Simulation summary

We ran SevenNet-l3i5+D3(BJ) (machine-learned potential) on a neutral Ga interstitial in InGaSSe (P-6m2) (32-atom cell, from the pure elements) and found that its formation energy E_f is 0.24 eV.